DFT results

Calculations on an Mo atom dissolved interstitially in amorphous GeSe (+1 charge state, Fermi level at the middle of the gap, averaged over supercells using the most stable site in each) with r²SCAN (remark: not checked against measurements; a learned potential made the glass) yield a solution energy referenced to bulk Mo of 0.42 eV and a formation energy with μ_Mo set to the energy of an isolated Mo atom of -5.19 eV.
Calculations on an Ge atom dissolved interstitially in amorphous TaB2 (seeded in the largest open-volume sites and relaxed, site-averaged) with RPBE on r2SCAN geometries (remark: not checked against measurements; a learned potential made the glass) yield a solution energy referenced to bulk Ge of 1.83 eV.
Calculations on He trapped at a vacancy of N in tetragonal Ti2N (dititanium nitride) [P42/mnm, No. 136] (He coordinated by 4 Ti, vacancy formation energy included, He referenced to He gas and removed N to elemental N) with RPBE on rescaled r2SCAN geometries (remark: not checked against measurements) yield an energy of solution ΔE_sol (ZPE not included) of 6.64 eV and a zero-point-corrected dissolution energy (zero-point term from r²SCAN) of 6.72 eV.
Calculations on Si-site Ga in orthorhombic Ni2Si (dinickel silicide) [Pnma, No. 62] (element-rich limits at μ_i = μ_i(pure element) or where a vacancy formation energy reaches zero, other compounds neglected) with optB86b-vdW on r2SCAN geometries (remark: not checked against measurements) yield a solution energy of Ga under Ni-rich conditions, relative to bulk Ga of -1.18 eV and a solution energy of Ga under Si-rich conditions, relative to bulk Ga of 0.43 eV.
With optB86b-vdW on r2SCAN geometries, we obtain for the Zr interstitial in tetragonal Ta4N5 [I4/m, No. 87] (remark: not checked against measurements; it pushes an atom of Ta off its site) a solution energy of Zr relative to bulk Zr of -0.91 eV.
With DD-PBE0 on r2SCAN geometries, we obtain for an Ge atom dissolved interstitially in amorphous Si4O5N2 (charge 0 e, most stable site in each amorphous cell, cell-averaged) (remark: not checked against measurements; a learned potential made the glass) a formation energy with μ_Ge set to the energy of an isolated Ge atom of -2.38 eV.
Calculations on Ru-site Y in cubic RuTi [Pm-3m, No. 221] with r²SCAN (remark: not checked against measurements; may not be converged with the cell's size) yield a solution energy of Y relative to bulk Y and bulk Ru of 4.77 eV.
With PBEsol on rescaled r2SCAN geometries, we obtain for P trapped at a vacancy of Ta in hexagonal TaSi2 (tantalum disilicide) [P6222, No. 180] (P coordination: 7 Si + 2 Ta, incl. E_f of the Ta vacancy, μ_P from P2(g), μ_Ta from elemental Ta) (remark: not checked against measurements) an energy of solution ΔE_sol (ZPE not included) of 2.91 eV and a zero-point-corrected dissolution energy (zero-point term from r²SCAN) of 2.93 eV.